At the HSE06 on r²SCAN+rVV10 geometries level, Bi-substituted anatase TiO₂ with 2 Bi on the Ti sublattice and 1 vacancy on the O sublattice per 16 f.u. (lowest-energy configuration found, zero stress) (remark: the same calculation in r2SCAN+rVV10 missed its lab check; the rutile cell can't hold a distortion that may lower it; the anatase cell is partly reconstructed; these methods wrongly put other TiO2 phases below rutile) shows a relative energy (rutile = 0) of -96.4 meV per formula unit. At the DFT (LDA) level, anatase TiO2 with 2 Y for Ti and 2 interstitial Li in 8 formula units (lowest arrangement found, stress-free) (remark: the same calculation in r2SCAN+rVV10 missed its lab check; the anatase cell is partly reconstructed; these methods wrongly put other TiO2 phases below rutile) shows a relative energy (rutile = 0) of -74.4 meV per formula unit. According to HSE06 on r²SCAN+rVV10 geometries, calcium- and fluorine-doped TiO₂ anatase (1 Ca in place of titanium and 2 F in place of oxygen in 16 formula units) (lowest-energy configuration found, zero stress) (remark: the same calculation in r2SCAN+rVV10 missed its lab check; the rutile cell can't hold a distortion that may lower it; these methods wrongly put other TiO2 phases below rutile) has a relative energy (rutile = 0) of -114.7 meV per formula unit. According to r²SCAN+rVV10, zinc- and fluorine-doped TiO₂ anatase (1 Zn in place of titanium and 2 F in place of oxygen in 8 formula units) (lowest-energy configuration found, zero stress) (remark: this method missed its lab check; these methods wrongly put other TiO2 phases below rutile) has a relative energy (rutile = 0) of 66.7 meV per formula unit. At the HSE06 on r²SCAN+rVV10 geometries level, α-PbO2-type TiO2 with 2 Sr for Ti and 2 O vacancies in 8 formula units (lowest-energy configuration found, zero stress) (remark: the same calculation in r2SCAN+rVV10 missed its lab check; the rutile cell is probably only metastable; the rutile cell is partly reconstructed; functionals give different forms of the rutile cell; the α-PbO2-type cell is probably only metastable; the α-PbO2-type cell is partly reconstructed; these methods wrongly put other TiO2 phases below rutile; the α-PbO2-type cell's phonons weren't tested) shows a relative energy (rutile = 0) of 74.6 meV per formula unit. According to DFT (LDA), TiO₂ in the α-PbO₂ structure with 2 Ti replaced by In and 1 oxygen vacancy in a cell of 8 formula units (lowest-energy configuration found, zero stress) (remark: the same calculation in r2SCAN+rVV10 missed its lab check; the α-PbO2-type cell is partly reconstructed; these methods wrongly put other TiO2 phases below rutile; the α-PbO2-type cell's phonons weren't tested) has a relative energy (rutile = 0) of -2.7 meV per formula unit. At the DFT (LDA) level, brookite TiO₂:Ge (4 Ge_Ti in 8 f.u.) (one SQS supercell, lattice and ions fully relaxed) (remark: the same calculation in r2SCAN+rVV10 missed its lab check; these methods wrongly put other TiO2 phases below rutile; the brookite cell's phonons weren't tested) shows a relative energy (rutile = 0) of 47.4 meV per formula unit. According to HSE06 on r²SCAN+rVV10 geometries, α-PbO₂-type TiO₂ with 1 Zn and 2 Ta both substituting for Ti per 8 formula units (lowest-energy configuration found, zero stress) (remark: the same calculation in r2SCAN+rVV10 missed its lab check; these methods wrongly put other TiO2 phases below rutile; the α-PbO2-type cell's phonons weren't tested) has a relative energy (rutile = 0) of -11.4 meV per formula unit. According to DFT (LDA), α-PbO₂-type TiO₂ with 2 Al and 2 Ta both substituting for Ti per 8 formula units (lowest-energy configuration found, zero stress) (remark: the same calculation in r2SCAN+rVV10 missed its lab check; these methods wrongly put other TiO2 phases below rutile; the α-PbO2-type cell's phonons weren't tested) has a relative energy (rutile = 0) of -67.8 meV per formula unit. According to r²SCAN+rVV10, brookite TiO2 with 2 Sc for Ti and 1 O vacancy in 16 formula units (lowest arrangement found, stress-free) (remark: this method missed its lab check; the rutile cell can't hold a distortion that may lower it; these methods wrongly put other TiO2 phases below rutile; the brookite cell's phonons weren't tested) has a relative energy (rutile = 0) of -16.3 meV per formula unit. At the DFT (LDA) level, anatase TiO₂ co-doped with 1 Gd substituting for Ti and 1 interstitial H per 8 formula units (lowest-energy configuration found, zero stress) (remark: the same calculation in r2SCAN+rVV10 missed its lab check; these methods wrongly put other TiO2 phases below rutile) shows a relative energy (rutile = 0) of -35.4 meV per formula unit. At the r²SCAN+rVV10 level, α-PbO2-type TiO2 with 1 La for Ti and 1 V for Ti in 8 formula units (lowest arrangement found, stress-free) (remark: this method missed its lab check; the rutile cell is partly reconstructed; the α-PbO2-type cell is partly reconstructed; these methods wrongly put other TiO2 phases below rutile; the α-PbO2-type cell's phonons weren't tested) shows a relative energy (rutile = 0) of -63.8 meV per formula unit.